{"compound": "amorphous InGaZnO_x (In/Ga/Zn molar ratio 3/2/1)", "system": "O atom (bonded to 3 In and 2 Zn at 2.06 to 2.51 Å), no defects, quench #6", "method": "DFT-r2SCAN", "remark": "such values missed their lab check; a learned potential made the glass; the sign means little, as η is near 1", "¹⁷O quadrupolar coupling constant C_Q [MHz]": -1.28, "ηQ": 0.93}
{"compound": "the transition state of the gas-phase protolysis SiH2I2 + PH3 → PH2SiHI2 + H2", "system": "singlet path", "method": "ωB97X-D3(BJ)", "H–H bond-forming distance [Å]": 1.22, "MBO of the forming H–H bond": 0.26}
{"compound": "zinc-blende InP", "space_group": "F-43m", "system": "Ta on In's site, in its lowest form at each charge", "method": "DFT-HSE06", "ε(0/+) − Ev [eV]": 0.94, "dε(+1/0)/dP, referenced to the VBM [meV/GPa]": -9, "pressure coefficient of the (+1/0) transition level relative to the conduction band, as depth below the CBM [meV/GPa]": 97}
{"compound": "hydroxylated α-Al2O3(0001) surface bearing 15.3 bridging OH per nm²", "system": "reaction O-AlMeCl* + N2O → O-AlCl(OMe)* + N2 (oxidant's insertion; following O-H* + AlMe2Cl → O-AlMeCl* + CH4; the grafted Al is bonded to one O and two OH of the surface), A_cell = 1.37 nm²", "method": "transition-state theory on r2SCAN+rVV10", "remark": "not checked against measurements", "log10 of the barrier-crossing rate in s⁻¹ per vacant site from the gas phase at 100 °C and 1 Torr": -14.5, "log10 of the barrier-crossing rate in s⁻¹ per vacant site from the gas phase at 200 °C and 1 Torr": -11.0, "log10 of the barrier-crossing rate in s⁻¹ per vacant site from the gas phase at 300 °C and 1 Torr": -8.7, "log10 of the barrier-crossing rate in s⁻¹ per vacant site from the gas phase at 400 °C and 1 Torr": -7.1, "log10 k for the surface reaction of the adsorbed reactant (k in s⁻¹, 100 °C)": -9.5, "log10 k for the surface reaction of the adsorbed reactant (k in s⁻¹, 200 °C)": -5.0}
{"compound": "gaseous WCl5(NEt2)", "system": "name: pentachloro(diethylamido)tungsten", "method": "ωB97M-V without VV10//ωB97X-D3(BJ)", "remark": "not checked against measurements", "electronic contribution to the mean static polarizability [Å³]": 28.2}
{"compound": "gallium(III) nitride", "system": "oxygen-lithium pair (ON–LiGa), charge 0, spin 1/2, about Cs symmetry, nucleus: Ga with 4 N at 1.92 to 1.96 Å, 1.94 Å from the atom with the most spin, mean of 2 alike", "method": "r2SCAN on HSE06 geometries", "remark": "the isotropic part lacks core polarization; in a test radical the isotropic part was over 25% off the all-electron value", "isotropic hf interaction constant a of ⁶⁹Ga [MHz]": -91.6, "Ga-69 dipolar hyperfine constant A_dip (A∥ = A_iso + 2A_dip) [MHz]": 1.15}
{"compound": "substitutional Cl at the O site in a-InGaZnO with In:Ga:Zn = 2:1:2", "system": "where the host O had bonds of 1.80 Å to Ga, 1.96 Å to Zn and 2.10 Å to In", "method": "DFT-HSE06", "remark": "a learned potential made the glass; not checked against measurements; one site in one model", "Fermi level, counted upwards from the conduction band minimum, at which the ion takes two electrons and parts into a neutral O vacancy and a distant ion (charge +1) [eV]": 0.47}
{"compound": "Cl-exchanged hydroxylated monoclinic HfO2(-111) slab with 2.3 terminal and 2.3 bridging OH nm⁻² and 0.8 Cl nm⁻² in place of OH", "system": "recoil ejection of Hf from the surface, kick along the outward normal to the Hf atom, which has 6 Hf-O and 1 Hf-Cl bonds to the surface and lies 1.91 Å below the highest atom, 1.31 nm² cell at 0 K, one trajectory after a recoil of 23.75 eV, the departing fragment being the kicked atoms with any ligands that hung on them, less any that have broken away", "method": "r2SCAN molecular dynamics", "E_kin,n of the outgoing fragment at 10.3 fs [eV]": 21.85, "E_kin,n of the outgoing fragment at 20.8 fs [eV]": 18.37, "E_kin,n of the outgoing fragment at 32.8 fs [eV]": 14.42, "E_kin,n of the outgoing fragment at 46.3 fs [eV]": 10.42, "E_kin,n of the outgoing fragment at 64.3 fs [eV]": 5.93, "E_kin,n of the outgoing fragment at 86.8 fs [eV]": 2.70}
{"compound": "the reaction Al(CH3CH(CH2)CH3)(acac)* → Al(CH3CH(CH2)CH3)* + acac* on Al/Cu-terminated η2-CuAl(001) (axes b < c < a)", "system": "acac: acetylacetonate", "method": "RPBE//rev-vdW-DF2", "remark": "this method puts whole depositions too far uphill", "energy change of the surface reaction, each species adsorbed on its own [eV]": 0.57}
{"compound": "reaction Rh(PF3)* → Rh* + PF3* on Al/Rh-terminated RhAl(110) precovered with 7.9 P per nm²", "system": "slab cell with a surface area of 1.01 nm²", "method": "harmonic transition-state theory on optB88-vdW//rev-vdW-DF2", "remark": "the same calculation in rev-vdW-DF2 missed its lab check on clean surfaces' barriers; the surface itself rearranges; the layer rearranges into a lower form than its reference; the layer has a lower arrangement that the search missed; counts from the reactant's rearranged layer; the top may be too high, as its layer is in a higher form than the reactant's; the search may have missed a lower arrangement of the layer; the barrier may be too low, as DFT didn't follow the whole path", "decadic logarithm of the forward rate coefficient in s⁻¹ at 200 °C": 3.8, "decadic logarithm of the forward rate coefficient in s⁻¹ at 300 °C": 5.5, "decadic logarithm of the forward rate coefficient in s⁻¹ at 400 °C": 6.7}
{"compound": "a Si vacancy near the interface of pseudomorphic Ge on Si(001)", "system": "7.5 Å into the Si from interface 1, at a site bonded to 4 Si", "method": "HISS", "remark": "one site in one model; the same calculation in HSE06 missed its lab check", "Fermi energy relative to the Ge VBM at which charge states -1 and -2 are equally stable [eV]": 0.17}
{"compound": "amorphous InGaO_x (In/Ga = 1/2)", "system": "Ga atom (bonded to 5 O at 1.88 to 2.06 Å), no defects, quench #5", "method": "DFT-r2SCAN", "remark": "such values missed their lab check; a learned potential made the glass", "⁷¹Ga quadrupole coupling C_Q (eQV_zz/h) [MHz]": 7.8, "ηQ": 0.66}